Computed values

crystal, symmetry, case, functional, remark, result
ZrRuIrIn, "I-4m2, tetragonal", -, r2SCAN meta-GGA, -, crystallographic density Dx 12.28 g/cm3; mean nearest-neighbor separation 2.799 Å; mean bond length at the In site for 8-fold coordination 2.799 Å
TiCu2Al, "F-43m, cubic", at the lattice parameters of TiCu2Ga, DFT (PBEsol), without LO-TO splitting, maximum zone-center phonon frequency (no LO-TO splitting) 357 cm-1
HfTi2N2, "Immm, orthorhombic", -, DFT-LDA, -, mean density of states in a window of roughly ±0.2 eV centred on EF 0.377 states/eV per atom
CdMg4SeTe4, "I4/mmm, tetragonal", at a pressure of 4 GPa, DFT (PBEsol), doubtful: the gap is so narrow that the bands may be crossed or inverted, calculated energy gap 0.13 eV